Calculated properties

rVV10 run on Mo2SnS6 in P-3m1, lattice fixed to that of Hf2SnS6 finished: calculated electronic band gap = 0.00 eV